Computed values

Task: estimate the r²SCAN on HSE06 geometries result for Lu$_{Hf}$–Nb$_{Hf}$ in baddeleyite-type HfO$_2$ (charge +1, spin 1/2, about C1 symmetry, nucleus: O with 2 Hf at 2.14 to 2.16 Å and 1 Lu at 2.33 Å, with the most spin) (remark: in a test radical the isotropic part was over 25% off the all-electron value).
Answer: isotropic part of the ¹⁷O hyperfine tensor -76.8 MHz and electron–nuclear dipolar coupling constant T for ¹⁷O (A∥ = A$_{iso}$ + 2T) -97.3 MHz

Task: estimate the r²SCAN on HSE06 geometries result for Cl$_{O}$–Zr$_{Al}$ in corundum (Al$_2$O$_3$) (charge 0, spin 1, about C1 symmetry, nucleus: O with 3 Al at 1.79 to 1.90 Å and 1 Zr at 2.11 Å, 2.11 Å from the atom with the most spin) (remark: the ground state is unsure; in a test radical the isotropic part was over 25% off the all-electron value).
Answer: isotropic part of the ¹⁷O hyperfine tensor -3.18 MHz and electron–nuclear dipolar coupling constant T for ¹⁷O (A∥ = A$_{iso}$ + 2T) -2.88 MHz

Q: What does r²SCAN on HSE06 geometries give for N on O's site next to N on O's site in monoclinic ZrO2 in P21/c (charge +3, spin 1/2, on the O site with 3 Zr at a mean 2.09 Å and the O site with 3 Zr at a mean 2.09 Å, about C1 symmetry, nucleus: O with 4 Zr at 2.05 to 2.34 Å, 3.64 Å from the atom with the most spin) (remark: in a test radical the isotropic part was over 25% off the all-electron value)?
A: The isotropic part of the ¹⁷O hyperfine tensor is -4.85 MHz and the electron–nuclear dipolar coupling constant T for ¹⁷O (A∥ = A$_{iso}$ + 2T) is -2.06 MHz.

Task: estimate the hybrid DFT (HSE06) result for Pt on Hf's site in HfZrO4 in Pc (polar orthorhombic phase, Hf and Zr in alternate (001) planes, charge +1, spin 1/2, about C1 symmetry, nucleus: O with 1 Pt at 1.97 Å and 2 Zr at 2.06 to 2.22 Å, 2.91 Å from the atom with the most spin).
Answer: isotropic part of the ¹⁷O hyperfine tensor -6.24 MHz, electron–nuclear dipolar coupling constant T for ¹⁷O (A∥ = A$_{iso}$ + 2T) -5.55 MHz, quadrupolar coupling constant χ of oxygen-17 -8.18 MHz, quadrupolar asymmetry parameter η$_Q$ 0.43, local spin population from Voronoi analysis 0.028 electrons and spin-up minus spin-down s occupation in the atom's PAW sphere 0.001 electrons